First-principles data

Task: estimate the r²SCAN shifted to the HSE06 gap result for BaTh(PO4)2 [#15].
Answer: photon energy at which the direct absorption coefficient reaches 1 μm⁻¹ 7.57 eV, theoretical E_onset − Eg 0.08 eV, photon energy at which the direct absorption coefficient reaches 10 μm⁻¹ 7.72 eV, direct absorption coefficient at 589 nm 0.00 per μm and ideal PCE at 0.5 μm absorber thickness (direct transitions only) 0.0 %

Task: estimate the r²SCAN+rVV10 shifted to the HSE06 gap result for MgGeBr4 [#166].
Answer: photon energy at which the direct absorption coefficient reaches 1 μm⁻¹ 3.47 eV, theoretical E_onset − Eg 0.29 eV, photon energy at which the direct absorption coefficient reaches 10 μm⁻¹ 3.82 eV, direct absorption coefficient at 589 nm 0.00 per μm and ideal PCE at 0.5 μm absorber thickness (direct transitions only) 1.3 %

Task: estimate the r²SCAN shifted to the HSE06 gap result for CsLiSO3·2H2O [#8].
Answer: photon energy at which the direct absorption coefficient reaches 1 μm⁻¹ 6.39 eV, theoretical E_onset − Eg 0.48 eV, photon energy at which the direct absorption coefficient reaches 10 μm⁻¹ 6.47 eV, direct absorption coefficient at 589 nm 0.00 per μm and ideal PCE at 0.5 μm absorber thickness (direct transitions only) 0.0 %

Task: estimate the r²SCAN shifted to the HSE06 gap result for Fr3LaSb2O6 [#164].
Answer: photon energy at which the direct absorption coefficient reaches 1 μm⁻¹ 4.06 eV, theoretical E_onset − Eg 0.08 eV, photon energy at which the direct absorption coefficient reaches 10 μm⁻¹ 4.14 eV, direct absorption coefficient at 589 nm 0.00 per μm and ideal PCE at 0.5 μm absorber thickness (direct transitions only) 0.0 %

Task: estimate the r²SCAN+U shifted to the HSE06 gap result for CoMnP2O7 [#1].
Answer: photon energy at which the direct absorption coefficient reaches 1 μm⁻¹ 5.19 eV, theoretical E_onset − Eg 0.62 eV, photon energy at which the direct absorption coefficient reaches 10 μm⁻¹ 7.23 eV, direct absorption coefficient at 589 nm 0.00 per μm and ideal PCE at 0.5 μm absorber thickness (direct transitions only) 0.0 %

Task: estimate the r²SCAN+rVV10 shifted to the HSE06 gap result for Co(C4H6N8)(N3)2 [P-1].
Answer: photon energy at which the direct absorption coefficient reaches 1 μm⁻¹ 4.10 eV, theoretical E_onset − Eg 0.60 eV, photon energy at which the direct absorption coefficient reaches 10 μm⁻¹ 4.14 eV, direct absorption coefficient at 589 nm 0.00 per μm and ideal PCE at 0.5 μm absorber thickness (direct transitions only) 0.3 %

Q: What does r²SCAN+rVV10 shifted to the HSE06 gap give for CaAgPaS4 [#74]?
A: The photon energy at which the direct absorption coefficient reaches 1 μm⁻¹ is 2.83 eV, the theoretical E_onset − Eg is 0.10 eV, the photon energy at which the direct absorption coefficient reaches 10 μm⁻¹ is 3.03 eV, the direct absorption coefficient at 589 nm is 0.00 per μm and the ideal PCE at 0.5 μm absorber thickness (direct transitions only) is 6.5 %.

Q: What does r²SCAN+rVV10 shifted to the HSE06 gap give for C9H20Cl4N4O2Si [P21]?
A: The photon energy at which the direct absorption coefficient reaches 1 μm⁻¹ is 5.30 eV, the theoretical E_onset − Eg is 0.22 eV, the photon energy at which the direct absorption coefficient reaches 10 μm⁻¹ is 6.98 eV, the direct absorption coefficient at 589 nm is 0.00 per μm and the ideal PCE at 0.5 μm absorber thickness (direct transitions only) is 0.0 %.

Q: What does r²SCAN shifted to the HSE06 gap give for Rb2Mg2TeO6 [#12]?
A: The photon energy at which the direct absorption coefficient reaches 1 μm⁻¹ is 5.31 eV, the theoretical E_onset − Eg is 0.51 eV, the photon energy at which the direct absorption coefficient reaches 10 μm⁻¹ is 5.74 eV, the direct absorption coefficient at 589 nm is 0.00 per μm and the ideal PCE at 0.5 μm absorber thickness (direct transitions only) is 0.0 %.

Task: estimate the r²SCAN+rVV10 shifted to the HSE06 gap result for Bi2HgO4 [C2/m].
Answer: photon energy at which the direct absorption coefficient reaches 1 μm⁻¹ 3.41 eV, theoretical E_onset − Eg 0.36 eV, photon energy at which the direct absorption coefficient reaches 10 μm⁻¹ 3.66 eV, direct absorption coefficient at 589 nm 0.00 per μm and ideal PCE at 0.5 μm absorber thickness (direct transitions only) 1.5 %

Task: estimate the r²SCAN shifted to the HSE06 gap result for BaV2TeO8 [#14].
Answer: photon energy at which the direct absorption coefficient reaches 1 μm⁻¹ 4.04 eV, theoretical E_onset − Eg 0.16 eV, photon energy at which the direct absorption coefficient reaches 10 μm⁻¹ 4.24 eV, direct absorption coefficient at 589 nm 0.00 per μm and ideal PCE at 0.5 μm absorber thickness (direct transitions only) 0.0 %

Q: What does r²SCAN+U shifted to the HSE06 gap give for Ba8CoTi3Si8O32 [#75]?
A: The photon energy at which the direct absorption coefficient reaches 1 μm⁻¹ is 3.35 eV, the theoretical E_onset − Eg is 0.16 eV, the photon energy at which the direct absorption coefficient reaches 10 μm⁻¹ is 4.07 eV, the direct absorption coefficient at 589 nm is 0.00 per μm and the ideal PCE at 0.5 μm absorber thickness (direct transitions only) is 2.0 %.

Task: estimate the r²SCAN+rVV10 shifted to the HSE06 gap result for C3H5NO2SZn [#19].
Answer: photon energy at which the direct absorption coefficient reaches 1 μm⁻¹ 5.69 eV, theoretical E_onset − Eg 0.06 eV, photon energy at which the direct absorption coefficient reaches 10 μm⁻¹ 5.91 eV, direct absorption coefficient at 589 nm 0.00 per μm and ideal PCE at 0.5 μm absorber thickness (direct transitions only) 0.0 %

Q: What does r²SCAN+U shifted to the HSE06 gap give for NaCaUBr6 [P-31c]?
A: The photon energy at which the direct absorption coefficient reaches 1 μm⁻¹ is 3.11 eV, the theoretical E_onset − Eg is 0.01 eV, the photon energy at which the direct absorption coefficient reaches 10 μm⁻¹ is 3.50 eV, the direct absorption coefficient at 589 nm is 0.00 per μm and the ideal PCE at 0.5 μm absorber thickness (direct transitions only) is 3.1 %.

Q: What does r²SCAN shifted to the HSE06 gap with spin–orbit coupling give for PH4I [#129]?
A: The photon energy at which the direct absorption coefficient reaches 1 μm⁻¹ is 4.66 eV, the theoretical E_onset − Eg is 0.14 eV, the photon energy at which the direct absorption coefficient reaches 10 μm⁻¹ is 4.92 eV, the direct absorption coefficient at 589 nm is 0.00 per μm and the ideal PCE at 0.5 μm absorber thickness (direct transitions only) is 0.0 %.

Q: What does r²SCAN shifted to the HSE06 gap give for SmOF [#166] (remark: 4f levels left out)?
A: The photon energy at which the direct absorption coefficient reaches 1 μm⁻¹ is 6.26 eV, the theoretical E_onset − Eg is 0.02 eV, the photon energy at which the direct absorption coefficient reaches 10 μm⁻¹ is 7.27 eV, the direct absorption coefficient at 589 nm is 0.00 per μm and the ideal PCE at 0.5 μm absorber thickness (direct transitions only) is 0.0 %.

Q: What does r²SCAN+rVV10 shifted to the HSE06 gap give for Li3AtBr2 [#9]?
A: The photon energy at which the direct absorption coefficient reaches 1 μm⁻¹ is 4.77 eV, the theoretical E_onset − Eg is 0.10 eV, the photon energy at which the direct absorption coefficient reaches 10 μm⁻¹ is 5.57 eV, the direct absorption coefficient at 589 nm is 0.00 per μm and the ideal PCE at 0.5 μm absorber thickness (direct transitions only) is 0.0 %.

Task: estimate the r²SCAN+U shifted to the HSE06 gap result for Cd2NiTeO6 [P21/c].
Answer: photon energy at which the direct absorption coefficient reaches 1 μm⁻¹ 3.90 eV, theoretical E_onset − Eg 1.04 eV, photon energy at which the direct absorption coefficient reaches 10 μm⁻¹ 4.43 eV, direct absorption coefficient at 589 nm 0.00 per μm and ideal PCE at 0.5 μm absorber thickness (direct transitions only) 0.6 %

Q: What does r²SCAN shifted to the HSE06 gap with spin–orbit coupling give for CsUO3Br [#11]?
A: The photon energy at which the direct absorption coefficient reaches 1 μm⁻¹ is 3.14 eV, the theoretical E_onset − Eg is 0.00 eV, the photon energy at which the direct absorption coefficient reaches 10 μm⁻¹ is 3.41 eV, the direct absorption coefficient at 589 nm is 0.00 per μm and the ideal PCE at 0.5 μm absorber thickness (direct transitions only) is 3.0 %.

Q: What does r²SCAN shifted to the HSE06 gap give for LaAg5F8 [#119]?
A: The photon energy at which the direct absorption coefficient reaches 1 μm⁻¹ is 3.22 eV, the theoretical E_onset − Eg is 0.56 eV, the photon energy at which the direct absorption coefficient reaches 10 μm⁻¹ is 4.43 eV, the direct absorption coefficient at 589 nm is 0.00 per μm and the ideal PCE at 0.5 μm absorber thickness (direct transitions only) is 2.7 %.

Q: What does r²SCAN+rVV10 shifted to the HSE06 gap give for C12H6F6N2O [#15]?
A: The photon energy at which the direct absorption coefficient reaches 1 μm⁻¹ is 4.62 eV, the theoretical E_onset − Eg is 0.03 eV, the photon energy at which the direct absorption coefficient reaches 10 μm⁻¹ is 5.01 eV, the direct absorption coefficient at 589 nm is 0.00 per μm and the ideal PCE at 0.5 μm absorber thickness (direct transitions only) is 0.0 %.

Task: estimate the r²SCAN shifted to the HSE06 gap result for Ba(OH)Cl [Pnma].
Answer: photon energy at which the direct absorption coefficient reaches 1 μm⁻¹ 6.97 eV, theoretical E_onset − Eg 0.36 eV, photon energy at which the direct absorption coefficient reaches 10 μm⁻¹ 7.38 eV, direct absorption coefficient at 589 nm 0.00 per μm and ideal PCE at 0.5 μm absorber thickness (direct transitions only) 0.0 %

Q: What does r²SCAN+U shifted to the HSE06 gap give for Mg2MnF6 [P42/mnm]?
A: The photon energy at which the direct absorption coefficient reaches 1 μm⁻¹ is 7.13 eV, the theoretical E_onset − Eg is 1.65 eV, the photon energy at which the direct absorption coefficient reaches 10 μm⁻¹ is 9.39 eV, the direct absorption coefficient at 589 nm is 0.00 per μm and the ideal PCE at 0.5 μm absorber thickness (direct transitions only) is 0.0 %.

Task: estimate the r²SCAN+rVV10 shifted to the HSE06 gap result for K2ThCl6 [P21/c].
Answer: photon energy at which the direct absorption coefficient reaches 1 μm⁻¹ 6.80 eV, theoretical E_onset − Eg 0.20 eV, photon energy at which the direct absorption coefficient reaches 10 μm⁻¹ 6.85 eV, direct absorption coefficient at 589 nm 0.00 per μm and ideal PCE at 0.5 μm absorber thickness (direct transitions only) 0.0 %